Computed values

We ran rev-vdW-DF2 on the reaction Ru(C2H5)Cp(CO)2* → Ru(C2H5)Cp(CO)* + CO* on Ru(0001) precovered with 5.0 C2H5 per nm² (1.59 nm² cell) (remark: this method missed its lab check on clean surfaces' barriers; the layer rearranges into a higher form than its reference, and a lower one may exist; the search may have missed a lower arrangement of the layer) and found that its activation barrier relative to the adsorbed reactant is 0.64 eV and its apparent activation energy relative to the gas-phase reactant is -0.49 eV.

We ran GGA-PBEsol on wurtzite ZnO with Na on 16.7% of the cation sites and Al on 16.7% of the cation sites (stress-free, one quasi-random Zn32Na8Al8O48 cell) (remark: not checked against measurements; the gap is narrow, which makes responses unsure) and found that its squared thickness-mode coupling factor k_t² is 7.8 %.

We ran transition-state theory on optB88-vdW//r2SCAN+rVV10 on the reaction C7H18NO2Si* + H* → C3H9N + C4H10O2Si* at a full inhibitor layer of (3-aminopropyl)triethoxysilane (bound by APTES + H* → SiC7H18NO2* + C2H6O; 1.4 per nm²) on a-SiO2 with an OH site density of 4.1 sites/nm² (1.45 nm² supercell) (remark: r2SCAN+rVV10 missed its lab check on layers' densities and losses; a higher saddle may lie on the way; one patch of a glass that a learned potential made; the saddle covers only part of the step; the slab has a lower form) and found that its log10 of the site-normalized net reaction rate in s⁻¹ at 150 °C, with competing channels neglected is -15.2, its log10 of the site-normalized net reaction rate in s⁻¹ at 250 °C, with competing channels neglected is -9.6, its log10 of the site-normalized net reaction rate in s⁻¹ at 350 °C, with competing channels neglected is -5.8 and its log10 of the site-normalized net reaction rate in s⁻¹ at 450 °C, with competing channels neglected is -3.0.

We ran rev-vdW-DF2 on an ordered monolayer of the thiol C12H26S (R-SH → RS* + ½ H2, R = dodecyl) on (111) face of bare gold (Γ = 3.92 molecules nm⁻², 2/cell) (remark: without the metal adatoms that real thiolates bind; without the herringbone reconstruction) and found that its N_gauche in the tails is 0 per cell, its avg. no. of bonds to substrate is 2 per molecule and its avg. bond length, adsorbate S to substrate Au is 2.48 angstrom.